Simulation summary

B2 MnPd (space group Pm-3m), neutral Mn-on-Pd antisite, 32-atom cell, Pd-rich by PBE => formation energy 1.80 eV